Calculated properties

| Compound | Symmetry | System | Theory | Remark | Specific surface energy [J/m2] |
|---|---|---|---|---|---|
| Cl24 Ge4 Pd1 Rb6 | C2/m | (0 0 1) slab, terminated at a different atomic plane | DFT-r2SCAN | - | 0.03 |
| PbS3 | P21/m | (102) surface | r²SCAN+rVV10 | - | 0.25 |
| NiAs-type FeN | - | (10-10) slab | DFT-r2SCAN | - | 1.35 |
| Bi2 Se3 | Fddd | (0 1 1) slab | r²SCAN+rVV10 | - | 0.38 |
| Al4 Gd4 O11 | Pm | (0 2 1) slab | DFT-r2SCAN | - | 1.58 |
| Al3 Mg1 | P3m1 | (0001) slab | DFT-r2SCAN | - | 0.86 |
| PrIr2Si2 | I4/mmm | (105) surface | DFT-r2SCAN | - | 1.73 |
| Cu2HgSiTe4 | Pmn21 | (120) surface | DFT-r2SCAN | - | 0.28 |
| CoNi3Si8 | Pm-3m | (110) surface, no spin | DFT-r2SCAN | - | 1.51 |
| Al6 Ca2 Cu3 Zn8 | P-1 | (1 0 -1) slab | DFT-r2SCAN | - | 1.14 |
| PtZn4 | Cm | (041) surface | DFT-r2SCAN | - | 1.13 |
| As1 Sc4 Se3 | P-3m1 | (10-12) slab | DFT-PBEsol | - | 1.06 |
| Bi2 La4 O3 | P4_2/nnm | (2 1 1) slab | r²SCAN+rVV10 | - | 0.93 |
| Ca2 Pb1 | Pnma | (1 1 1) slab | DFT-r2SCAN | - | 0.67 |
| Ga1 O2 Pd1 | P6_3/mmc | (20-21) slab | DFT-r2SCAN | - | 1.40 |
| TeSe | P1 | (100) surface | r²SCAN+rVV10 | - | 0.25 |
| Cd2 Ge1 Hg2 S6 | Cc | (1 0 1) slab | r²SCAN+rVV10 | - | 0.52 |
| C4 Nb3 | Pm-3m | (2 1 1) slab | DFT-r2SCAN | - | 0.53 |
| ordered InAs0.5P0.5 | P-4m2 | (1 1 2) slab | r²SCAN+rVV10 | - | 0.76 |
| Bi6ThO12 | P1 | (10-1) surface | DFT-r2SCAN | - | 0.55 |
| δ-GeS2 | - | (1 0 1) slab | r²SCAN+rVV10 | - | 0.57 |
| Bi1 Li1 Te2 | Fdd2 | (1 3 1) slab | r²SCAN+rVV10 | - | 0.41 |
| KTaS2 | P63/mmc | (0001) surface | DFT-r2SCAN | - | 0.48 |
| Ca1 S4 Sb2 | Pnma | (1 0 2) slab | r²SCAN+rVV10 | - | 0.39 |
| Al1 Hg1 Rb1 Se3 | P2_1/c | (1 1 0) slab | DFT-r2SCAN | - | 0.09 |
| H1 Mg6 N1 Sn2 | Fm-3m | (2 2 1) slab | DFT-r2SCAN | - | 0.74 |
| CsRbMgCd2Te4 | Ima2 | (010) surface | r²SCAN+rVV10 | - | 0.33 |
| Br3 Cl3 Ge1 Hf1 | R3 | (11-20) slab | DFT-r2SCAN | - | 0.13 |
| Ba1 F7 Fe1 Mn1 | P2_1/c | (1 0 -1) slab | r²SCAN+U | - | 0.49 |
| Mn2Ru4N | P-3m1 | (0001) surface | DFT-r2SCAN | - | 2.30 |
| HfZrCu2 | Cm | (110) surface | DFT-r2SCAN | - | 1.79 |
| rock-salt SnSe | - | (2 1 0) slab | r²SCAN+rVV10 | perhaps lowered by a distortion | 0.34 |